amorphous Mg38Al31Si31 oxide was studied in r2SCAN+rVV10 (remark: a learned potential made the glass; this method failed its lab check; its conductivities tend to be low), where its AF thermal conductivity at 100 K equals 0.523 W/m-K, its AF thermal conductivity at 150 K equals 0.779 W/m-K, its AF thermal conductivity at 200 K equals 0.961 W/m-K, its AF thermal conductivity at 250 K equals 1.09 W/m-K, its AF thermal conductivity at 400 K equals 1.30 W/m-K and its AF thermal conductivity at 500 K equals 1.37 W/m-K.